{"formula": "the gas-phase ion-pair formation e⁻ + MgS → Mg⁺ + S⁻ + e⁻", "xc": "CCSD(T)//ωB97X-D3(BJ)", "remark": "not checked against measurements", "thermochemical threshold energy at 0 K [eV]": 7.69}
{"formula": "the gas-phase ion-pair formation e⁻ + SiCl(NMe2) → Si(NMe2)⁺ + Cl⁻ + e⁻", "xc": "r2SCAN-D4//ωB97X-D3(BJ)", "remark": "not checked against measurements", "thermochemical threshold energy at 0 K [eV]": 7.47}
{"formula": "the gas-phase dissociative ionization e⁻ + Hf(NMe2)2(NEtMe) → Hf(NMe2)(NEtMe)⁺ (rearranged) + NMe2 + 2 e⁻", "xc": "B2GP-PLYP-D3(BJ)//ωB97X-D3(BJ)", "remark": "not checked against measurements", "thermochemical threshold energy at 0 K [eV]": 9.32}
{"formula": "process NS(g) + e⁻ → N⁺(g) + S(g) + 2e⁻", "xc": "ωB97M-V//ωB97X-D3(BJ)", "remark": "not checked against measurements", "thermochemical threshold energy at 0 K [eV]": 19.41}